gallium at the Σ5 (210)[001] symmetric tilt grain boundary in fcc silver, lowest-energy site, one solute atom per 0.75 nm² by DFT-r2SCAN -> shortest Ga-Ag distance from the solute 2.61 Å, Bader charge of the Ga solute 0.30 e, Voronoi volume of the Ga solute 15.7 Å³
reaction Ru(C6H6)(tmm)* + O* → Ru(cyclo[CCHCHCHCHCH])(tmm)* + OH* on Ru(0001), tmm: trimethylenemethane by harmonic transition-state theory on rev-vdW-DF2 (remark: this method missed its lab check on barriers) -> log10 of the forward rate constant in s⁻¹ (200 °C, per site at unit coverages) -2.7, log10 of the forward rate constant in s⁻¹ (300 °C, per site at unit coverages) 0.0, log10 of the forward rate constant in s⁻¹ (400 °C, per site at unit coverages) 1.8, log10 of the backward rate constant in s⁻¹ (300 °C, per site at unit coverages) -21.8
As substituting for Si at the coincidence interface of C54 TiSi2(001) with Ta-terminated WC-type TaN(0001), one solute atom per 1.38 nm², matched at 7:19 surface cells, rotated by 4.2°, TaN strained by -1.2% and -1.8%, with a the shortest axis and c the longest by DFT-PBEsol (remark: the same calculation in r2SCAN missed its lab check; an idealized interface, with no sites tried inside the TaN; the conductor would break within itself first) -> Rice-Wang change in the work of separation per solute atom (negative if embrittling) (solute on the TiSi2 fracture surface) -0.13 eV
single H atom inserted into amorphous Ti$_{42}$Si$_8$N$_{50}$, averaged over cells by r2SCAN on a learned potential's geometries (remark: a learned potential made the glass; too high, as those sites weren't relaxed in DFT) -> median energy of its other sites above the most stable 1.80 eV
pristine RuAl (110) facet, surface Ru atom (bonded to H, 6 Al and 4 Ru; 0.1 Å above the adsorbate-free surface's top heavy atom; one of 2 alike) beside intact adsorbed GaEt3, adsorption density 1.00 nm⁻² by r2SCAN on r2SCAN+rVV10 geometries (remark: partly dissociated, with a bond stretched by over 18%; at best metastable, as a reacted form is lower) -> Bader charge of Ru (ground state) -1.70 e, Bader charge of Ru (with the core hole, counting its charge) -1.53 e, range of the initial-state Ru 3d5/2 shifts over the like atoms (highest less lowest) 0.07 eV
the gas-phase addition VOCl3 + N2H4 → V(NH2NH)(OH)Cl3 by PBE0-D3(BJ)//ωB97X-D3(BJ) (remark: not checked against measurements) -> reaction enthalpy at 298 K 26.8 kJ/mol
BN (F$\bar{4}$3m, no. 216), nitrogen-site sulfur, +1 charge state, 1 × 10²⁰ defects per cm³, excluding phonon scattering by free carriers by HSE06 (partly with r2SCAN force constants) + T-matrix and Boltzmann transport (remark: the same calculation in r2SCAN missed its lab check on dopants that give free carriers; the defect's scattering is probably a little low) -> mean phonon-defect scattering rate from the force-constant change alone (3 THz) 0.013 ns⁻¹, mean phonon-defect scattering rate from the force-constant change alone (4 THz) 0.042 ns⁻¹, mean phonon-defect scattering rate from the force-constant change alone (6 THz) 0.26 ns⁻¹, mean phonon-defect scattering rate from the force-constant change alone (8 THz) 0.97 ns⁻¹, mean phonon-defect scattering rate from the force-constant change alone (12 THz) 5.9 ns⁻¹, mean phonon-defect scattering rate from the force-constant change alone (16 THz) 33 ns⁻¹
elementary step CH$_3$CHCH$_2$* → CH$_2$CHCH$_2$* + H* at the Al/Rh-terminated (110) surface of RhAl by rev-vdW-DF2 (remark: this method missed its lab check) -> activation barrier from the adsorbed reactant 0.67 eV, energy of the transition state relative to the gas-phase reactant -0.36 eV